Computed values

orthorhombic KGdMgTe3 (space group #63) by DFT-HSE06 => calculated direct gap Eg^dir 2.40 eV, calculated Eg^SOC 1.99 eV
monoclinic Sr3Co2TaO9 (space group #5) by DFT-HSE06 => calculated direct gap Eg^dir 1.28 eV, calculated Eg^SOC 1.18 eV
trigonal PdIrTeO6 (space group #163) by DFT-HSE06 => calculated direct gap Eg^dir 0.63 eV
CsAuSiSe3 (space group C2/m) by DFT-HSE06 => calculated direct gap Eg^dir 2.55 eV, calculated Eg^SOC 2.29 eV, calculated min. direct gap (incl. SOC) 2.53 eV
NaPuO(AsO4) (space group C2/c) by DFT-r2SCAN => calculated direct gap Eg^dir 0.91 eV, calculated Eg^SOC 0.82 eV
cubic Cs2AgYbCl6 (space group #225) by DFT-HSE06 => calculated direct gap Eg^dir 2.59 eV
Lu2GeO5 (space group P21/c) by GW (G₀W₀@r²SCAN) => calculated direct gap Eg^dir 6.27 eV, VBM quasiparticle weight Z 0.78, Z(CBM) 0.84, calculated Eg^SOC 6.11 eV, calculated min. direct gap (incl. SOC) 6.11 eV
inverse spinel nickel manganite (space group #74) by GW (G₀W₀@r²SCAN) => calculated direct gap Eg^dir 1.20 eV, calculated Eg^SOC 1.08 eV, VBM splitting between the two spin channels 0.23 eV, energy separation between the spin-up and spin-down conduction band minima 0.68 eV, VBM quasiparticle weight Z 0.64, Z(CBM) 0.66
cubic K3Bi (space group Fm-3m) by DFT-HSE06 => calculated direct gap Eg^dir 0.78 eV, calculated Eg^SOC 0.30 eV, calculated min. direct gap (incl. SOC) 0.30 eV
rhombohedral ordered Zr0.25Ti0.75Se2 (space group #166) by DFT-HSE06 => calculated direct gap Eg^dir 0.12 eV, calculated Eg^SOC 0.00 eV
monoclinic BaBiBSe4 (space group #11) by DFT-HSE06 => calculated direct gap Eg^dir 1.89 eV, calculated Eg^SOC 1.45 eV, calculated min. direct gap (incl. SOC) 1.58 eV
monoclinic KTl2F8 (space group #12) by DFT-HSE06 => calculated direct gap Eg^dir 3.27 eV, calculated Eg^SOC 3.18 eV